Calculated properties

crystal  space group  functional  remark  result
SrRuIrGe2  I-4m2  r2SCAN  -  theoretical VBM–CBM gap 0.00 eV
copper(I) tetracyanoborate (CuBC4N4)  P-43m, No. 215  r2SCAN + spin-orbit coupling  -  r2SCAN+SOC band gap 3.39 eV
CaNiGa2  Cmcm, No. 63  r2SCAN  metallic, and in good metals electrons carry most of the heat  κe (Wiedemann–Franz, 300 K) 41 W m⁻¹ K⁻¹; Pugh's ratio B/G 1.74; speed of sound (longitudinal) 4.64 km s⁻¹; shear sound velocity 2.65 km s⁻¹; average acoustic velocity 2.94 km s⁻¹; characteristic Debye temperature Θ 334 K; minimum lattice thermal conductivity 0.81 W m⁻¹ K⁻¹
CuCrHfS4  Cm, No. 8  HSE06  -  theoretical direct band gap 1.82 eV; theoretical band gap with SOC 1.60 eV
Ta4BTe8  Pbam, No. 55  r2SCAN+rVV10  -  plasma frequency 1.86 eV; root-mean-square Fermi velocity 3.65 ×10⁵ m/s; electrical resistivity times electron MFP 61.2 ×10⁻¹⁶ Ω m²; ħω_p,min 0.78 eV; ωp,max 2.97 eV; ρλ along the most favorable axis 26.6 ×10⁻¹⁶ Ω m²
Mg4AgGa  C2/m  r2SCAN  -  volume-normalized absorption cross section of a small nanosphere in water (400–700 nm) 7.3 μm²/μm³; volume-normalized absorption cross section of a small nanosphere in water (700–1350 nm) 2.1 μm²/μm³
LaRh2PdB  P4/mmm, No. 123  r2SCAN  -  nearest-neighbour Rh–B distance 2.14 Å; nearest-neighbour Pd–B distance 2.16 Å; nearest-neighbour La–Pd distance 3.02 Å
CaMgCu2Ge2  P-3m1, No. 164  r2SCAN  -  Vzz(Ge) 10.9 ×10²¹ V/m²; ηQ(Ge) 0.00; magnitude of CQ(Ge) 51.9 MHz; position of the highest-frequency peak in the germanium NQR spectrum 8.65 MHz
TaNbVMo  Imm2  r2SCAN  -  Ta 5d partial density of states at the Fermi level per eV per Ta atom 0.66; Nb 4d partial density of states at the Fermi level per eV per Nb atom 0.86; V 3d partial density of states at the Fermi level per eV per V atom 1.26; Mo 4d partial density of states at the Fermi level per eV per Mo atom 0.52
LaPd3Ge  I4mm  r2SCAN  -  ΔEf -0.81 eV atom⁻¹
Ta3Mo2B6  Cmmm, No. 65  r2SCAN  -  distance between nearest boron atoms 1.80 Å; nearest-neighbour Mo–B distance 2.33 Å; nearest-neighbour Ta–B distance 2.37 Å
Rb3Cd2MnF9  P-3m1  r2SCAN+U  -  electron effective mass in the ab plane 0.49 m_0; electron effective mass along the c axis 0.51 m_0